{"compound": "ordered TiPtSe1.5S0.5Te2", "space_group": "P1", "method": "MACE-MPA-0 (machine-learned potential)", "remark": "doubtful: it includes the strain energy of another functional's geometry", "formation enthalpy [eV/atom]": -0.7}
{"compound": "ordered PbS0.25Se0.75", "space_group": "P21/m", "method": "DFT (PBEsol)", "formation enthalpy [eV/atom]": -0.5}
{"compound": "Cu5Al4", "space_group": "I4/mmm", "method": "hybrid DFT (HSE06)", "remark": "doubtful: it includes the strain energy of another functional's geometry", "formation enthalpy [eV/atom]": -0.2}
{"compound": "W2Pt2AgAu", "space_group": "Imma", "method": "DFT (PBEsol)", "formation enthalpy [eV/atom]": -0.1}
{"compound": "ordered Nb3In0.5Ga0.5", "space_group": "Pm-3", "method": "DFT (r2SCAN)", "formation enthalpy [eV/atom]": -0.1}
{"compound": "ordered SrHf0.5Zr0.5O3", "space_group": "P4/m", "method": "DFT (r2SCAN)", "formation enthalpy [eV/atom]": -3.7}
{"compound": "Sr2RuH6", "space_group": "Fm-3m", "method": "DFT (PBEsol)", "formation enthalpy [eV/atom]": -0.7}
{"compound": "BaGe7P12", "space_group": "R-3", "method": "DFT (r2SCAN)", "formation enthalpy [eV/atom]": -0.2}
{"compound": "Ge5As", "space_group": "C2/m", "method": "PET-OMat-S (machine-learned potential)", "formation enthalpy [eV/atom]": 0.2}
{"compound": "NbW2Se6", "space_group": "Cm", "method": "rVV10", "formation enthalpy [eV/atom]": -0.6}
{"compound": "TaV3Ga2C2", "space_group": "P3m1", "method": "hybrid DFT (HSE06)", "formation enthalpy [eV/atom]": -0.6}
{"compound": "Cs3AuGe4", "space_group": "Pmmn", "method": "r²SCAN+D3(BJ)-ATM", "formation enthalpy [eV/atom]": -0.3}